{"formula": "LaAuAs", "sg": "I4_1md, No. 109", "xc": "HISS", "volume [Å³ per atom]": 23.8}
{"formula": "TiCu5", "sg": "Cmmm, No. 65", "xc": "r²SCAN+SOC", "volume [Å³ per atom]": 12.3}
{"formula": "HfFeIrIn", "sg": "F-43m", "xc": "TM", "volume [Å³ per atom]": 15.7}
{"formula": "Al2SeSCl2", "sg": "Pm, No. 6", "xc": "r²SCAN+D3(BJ)", "volume [Å³ per atom]": 24.5}